Cr3Si-type Mo3Sn, silicon replacing tin (Si_Sn), on 1 of 8 sublattice sites by r2SCAN meta-GGA → a 5.069 Å, mean dopant–neighbour distance over the 12 closest atoms 2.756 Å, lattice volume change on a per-atom basis -1.412 %
Ti-W compound Ti3W in Cmcm by PBEsol+DMFT → highest long-lived on-site d-electron moment in the paramagnetic (PM) phase 0.257 μ_B, largest instantaneous d-shell moment m_inst 1.663 μ_B, mass enhancement m*/m 1.171
Zr4CS in P2/m by r2SCAN meta-GGA → cell volume per atom 18.8 Å³/atom
scandium palladium silicide Sc5Pd4Si6 in C2/m, neutral silicon vacancy (V_Si) (next to 2 Pd, 6 Sc and 1 Si), 30-site supercell, all Δμ = 0 relative to the elemental phases by HSE06 hybrid DFT (remark: doubtful: it includes the strain energy of another functional's geometry) → defect formation enthalpy ΔHf 3.23 eV
lanthanum gold silicide LaAuSi in P63mc by optB88-vdW → near-Fermi-level density of states (DOS, window half-width ≈ 0.4 eV) 0.550 states/eV per atom
Ba2SrSeO6 in Fm-3m, (110) slab, slab thickness = 11.8 Å by BLYP → E_vac − E_VBM 3.87 eV
Cs3MoO3F3 in R3, chlorine replacing oxygen (Cl_O), on 1 of 9 sublattice sites by r2SCAN+D3(BJ) (remark: doubtful: differences from other cells or methods may come from unequal k-meshes, smearings or other settings) → largest local spin magnetic moment μ_spin 0.491 μ_B
lanthanum rhodium oxide La4RhO7 in C2/m, neutral interstitial hydrogen (H_i), supercell of 36 atoms by optPBE-vdW → near-Fermi-level density of states (DOS, window half-width ≈ 0.4 eV) 0.190 states/eV per atom
yttrium indium phosphide Y2InP in R-3m, neutral phosphorus vacancy (V_P), supercell of 28 atoms by DFT-LDA → near-Fermi-level density of states (DOS, window half-width ≈ 0.4 eV) 0.589 states/eV per atom
Ir-Co-Ni compound IrCo6Ni5 in Immm, (001) slab, slab thickness = 5.2 Å by r2SCAN meta-GGA → work function 4.53 eV
GeP in R-3m, freestanding sheet, layer count 2 by r2SCAN meta-GGA → CBM depth below vacuum 4.64 eV
TaPt2, (001) film, about 8 Å thick ({11-20} on the underlying hexagonal axes) by optB88-vdW → work function 4.46 eV
MgPb3SnS5 in Cm, neutral Mg interstitial, 30-atom cell by SCAN0 → theoretical largest energy gap near the Fermi level 1.669 eV, theoretical energy gap between occupied and unoccupied states 1.669 eV
Ba2UMnO6 in Fm-3m, neutral Mn vacancy, 40-atom cell by DFT (PBEsol) → total magnetic moment per cell 13 μ_B, largest local spin magnetic moment μ_spin 3.079 μ_B
yttrium tantalum nitride Y4TaN5 in I4, (110) slab, slab thickness = 15.8 Å by HSE06 hybrid DFT → theoretical VBM–CBM gap 0.00 eV
D024 TiPt3 in P63/mmc, copper replacing titanium (Cu_Ti) (site 2 of 2), on 1 of 8 sublattice sites by HSE06 hybrid DFT → near-Fermi-level density of states (DOS, window half-width ≈ 0.4 eV) 0.394 states/eV per atom